Calculated properties

GeSi3 (11-20) [#160], H-capped slab of thickness 3.9 Å
functional: HSE06@PBE
electron affinity: 2.59 eV

ZrHfO4 [P21/m], (010) surface, 3.4 Å film
functional: GGA-PBE
E_vac − E_VBM: 7.19 eV

CaF2 [Fm-3m], (111) surface, 6.4 Å film
functional: GGA-PBE
E_vac − E_VBM: 8.01 eV
observed: CaF2 (Fm-3m): ionisation energy = 11.96 eV (printed as work function, counted from valence band top)

SrSnO3 [#74], In(Sn) center, 1/6 substitution
functional: GGA-PBEsol
remark: doubtful
total magnetic moment per cell: 0.232 μB
maximum local spin moment: 0.022 μB

wurtzite CdSe (10-10), 11.2-Å-thick slab
functional: HSE06@PBE
calculated energy gap: 1.91 eV
observed: bulk CdSe (P63mc): band gap = 1.74 eV (300 K)

tetragonal MoSi2 (110), 4.6-Å-thick slab
functional: GGA-PBE
E_vac − EF: 4.13 eV
observed: MoSi2 (I4/mmm): work function = 4.73 eV

MoCoSi [#62]
functional: MACE-MPA-0 (machine-learned potential)
volume per atom: 12.3 Å^3/atom

RuIr [#12]
functional: LDA
remark: doubtful: it includes the strain energy of another functional's geometry
heat of formation: -0.01 eV atom⁻¹

GeSc2SeTe3 (100) [#44], 8.7-Å-thick slab
functional: GGA-PBE
electron affinity: 4.18 eV

2H-CuInO2 [P63/mmc]
functional: GGA-PBE
heat of formation: -1.11 eV atom⁻¹

PtNiGeSi [Pmm2]
functional: PET-OMat-S (machine-learned potential)
remark: without LO-TO splitting
highest optical phonon frequency at Γ: 373 cm⁻¹

ZrSeTe [#156], 2D slab, 2 ML
functional: PBE+D3(BJ)
mean NN distance: 2.754 Å
vertical height h between the lowest and highest atoms: 9.834 Å
mean interlayer distance: 6.551 Å

SiGe2N4 [#122], Ga(Ge) center, 1/8 substitution
functional: r²SCAN
a: 6.752 Å
cell parameter along the c axis: 6.617 Å
mean dopant-site bond length (CN = 4): 1.913 Å
change in cell volume per atom: 0.842 %

CrSBr [#59], 2D slab, 2 ML
functional: r2SCAN+rVV10
electron affinity: 5.42 eV

Mg2Ti3SnO10 [Cm]
functional: LDA
volume per atom: 11.4 Å^3/atom

MgLiBi [#216]
functional: r²SCAN
near-Fermi-level density of states (DOS, window half-width ≈ 0.2 eV): 0.202 states/eV per atom
average Fermi velocity: 6.335 10⁵ m/s

hexagonal Ta5Si3 [P63/mcm]
functional: GGA-PBEsol
near-Fermi-level density of states (DOS, window half-width ≈ 0.4 eV): 0.632 states/eV per atom

1T-SnSe2 [#164], 2D slab, 2 ML
functional: r²SCAN
E_vac − E_VBM: 6.26 eV

MgCdZnO3 [#156]
functional: MACE-MPA-0+D3(BJ) (machine-learned potential)
remark: without LO-TO splitting
highest optical phonon frequency at Γ: 588 cm⁻¹

Ga2AlAsSb2 [#44]
functional: HSE06@PBE
calculated max. energy gap near EF: 0.953 eV
calculated energy of the lowest unoccupied state relative to the highest occupied state: 0.953 eV

Li2AgCd [F-43m]
functional: GGA-PBEsol
heat of formation: -0.23 eV atom⁻¹

Sc2PBr3 [#123]
functional: r²SCAN
near-Fermi-level density of states (DOS, window half-width ≈ 0.4 eV): 0.292 states/eV per atom

B20 CoSi [P213], (001) surface, 8.8 Å film
functional: GGA-PBE
remark: doubtful: it includes the strain energy of another functional's geometry
surface formation energy: 1.87 J m⁻²

half-Heusler LuPtBi [F-43m], (110) surface, 9.4 Å film
functional: GGA-PBE
electron affinity: 3.65 eV